Simulation summary

As measured, Ga2O3 (R-3c) has a band gap of 5.1 eV (α, corundum). According to HSE03, corundum-type Ga2O3 has a computed energy gap of 4.7 eV.

At the r2SCAN+D3(BJ) level, trigonal ordered Mg0.25Cd0.5Zn0.25S in P3m1 (uniaxial strain ∥ [11-20]: -2.4%) shows a computed energy gap of 2.1 eV.

At the LAK level, hexagonal Co6IrNi in P-6m2 shows a computed energy gap of 0.0 eV.

When unstrained Nb2O5 (phase not stated) is measured, the band gap is 3.4 eV (approximate). According to PBE, R-Nb2O5 (uniaxial strain ∥ [100]: +1%) has a computed energy gap of 2.1 eV.